Computed values

Formula; Symmetry; Case; Method; Remark; Result
beta-Si3N4; P63/m; interstitial C, net spin 1 μB at charge -1 and 0 μB at charge -2, in a metastable form at charge -1; HISS; "from an extrapolated curve; such barriers missed their lab check, and real ones can be far lower"; classical capture barrier from the configuration-coordinate curves (hole capture at charge -2) 1.27 eV
baddeleyite-type HfO2; -; In-on-Hf substitution, total magnetic moment 1 μB for q = 0 and 0 μB for q = -1; HISS; "the same atoms are lower as another defect; the host also self-traps holes; from an extrapolated curve; such barriers missed their lab check, and real ones can be far lower"; "classical capture barrier from the configuration-coordinate curves (hole capture at charge -1) 0.01 eV; Marcus capture barrier (hole capture at charge -1) 0.03 eV"
diamond cubic Si; Fd-3m; substitutional Cr impurity, total magnetic moment 2 μB for q = 0 and 3 μB for q = -1; r2SCAN; "may be a broken-symmetry spin state; one charge would lose its carrier to a band; the carrier changes its orbital on the way; such barriers missed their lab check, and real ones can be far lower"; "classical capture barrier from the configuration-coordinate curves (electron capture at charge 0) 0.03 eV; Marcus capture barrier (electron capture at charge 0) 0.03 eV; Marcus capture barrier (hole capture at charge -1) 0.96 eV"
alpha-quartz SiO2; P3_221; Se-on-O substitution, spin-polarized, total moment 1 μB at charge state -1 and 0 μB at charge state -2, not the lowest-energy structure but a metastable one at charge state -1; HSE06; "one charge is never the lowest (negative U); such barriers missed their lab check, and real ones can be far lower"; "classical capture barrier from the configuration-coordinate curves (electron capture at charge -1) 0.45 eV; Marcus capture barrier (electron capture at charge -1) 0.48 eV"